HISS gives a Si-centred dangling bond with mixed Si₂Ge back-bonding near SiO2 on Si-strained Si0.5Ge0.5(001) (0.8 Å into the Si0.5Ge0.5 from interface 2, total charge 0, reaction: Si• + HCl → Si-Cl + H) (remark: one path at one site in one model; a route with other bond changes is lower; the released atom ends up bonded, not free; not checked against measurements) a ΔETS vs. DB⁰ + HCl(g) of 1.98 eV.
RPBE gives the •Ge≡Ge3 defect near the Al2O3/Ge(001) interface (0.6 Å into the Ge from interface 2, the lower (001) face of Ge against Al2O3, total charge 0, reaction: among the atoms of Ge• + HCl, a step that breaks O-Al, Al-Cl, O-H and Al-Cl and forms Ge-Cl, Ge-H and Al-O) (remark: one path at one site in one model; a more direct path may be much lower; more than one step, with one saddle converged; not checked against measurements) a ΔETS vs. DB⁰ + HCl(g) of 2.46 eV.